DFT results

Formula  Space group  Case  Method  Smallest-magnitude principal value of the ¹⁷O hyperfine tensor [MHz]  ¹⁷O principal hyperfine coupling constant (middle by magnitude) [MHz]  ¹⁷O principal hyperfine coupling constant (largest in magnitude) [MHz]  Core-polarization contribution to the ¹⁷O isotropic hyperfine coupling constant [MHz]
monoclinic HfO2  P21/c  S on O's site next to W on Hf's site, charge -1, spin 3/2, on the O site with 3 Hf at a mean 2.08 Å, about C1 symmetry, nucleus: O with 2 Hf at 1.99 to 2.11 Å and 1 W at 2.02 Å, 2.02 Å from the atom with the most spin  DFT-HSE06  -1.15  -2.37  4.45  1.77